DFT results

Formula; Symmetry; Theory; Result
Mo2 O6 Ti1 V1; R3, #146; r²SCAN+U; "electron effective mass for density of states calculations 12 m_0; conduction-band effective DOS at 300 K 1.1e+21 cm⁻³; ΔE to next CB (same spin) 0.04 eV; E_CBM(opposite spin) − E_CBM 0.21 eV; mh* 5.1 m_0; hole DOS mass mdh 3.7 m_0"
As1 Ba2 Mg1 P1; Cmc21, #36; r²SCAN+rVV10; "electron effective mass for density of states calculations 0.54 m_0; conduction-band effective DOS at 300 K 1e+19 cm⁻³; energy separation to the next conduction band 0.58 eV; mh* 0.70 m_0; hole DOS mass mdh 0.78 m_0; effective density of states in the valence band at 300 K 1.7e+19 cm⁻³"